First-principles data

Formula & Space group & System & Functional & Minimum Ar-Al distance [angstrom] & off-centre distance of argon from the closest ideal scandium site (vacated) [angstrom] \\
\hline
Al3Sc & Pm-3m & Ar trapped at a vacancy of Sc, Ar next to 12 Al & DFT (r2SCAN) & 2.92 & 0.00 \\